r2SCAN predicts that Y<sub>4</sub>SbTe<sub>3</sub> [Pm-3m] has a net moment of 0.0 μB per atom.
r2SCAN predicts that GaFeMn [P4/nmm] has a net moment of 2.0 μB per atom.
r2SCAN+rVV10 predicts that Sn<sub>2</sub>InPd [Cmce] has a net moment of 0.0 μB per atom.
r2SCAN gives BaP8 [P-1] a net moment of 0.0 μB per atom.
HSE06+D3 predicts that ZnCdTeSe [R3m] has a net moment of 0.0 μB per atom.
r2SCAN predicts that TiY<sub>2</sub>N<sub>3</sub> [I4/mmm] has a net moment of 0.0 μB per atom.
r2SCAN gives infinite-layer FeSrO<sub>2</sub> a net moment of 0.0 μB per atom.
HSE06 predicts that Zn<sub>2</sub>GeTe<sub>4</sub> [I-4] has a net moment of 0.0 μB per atom.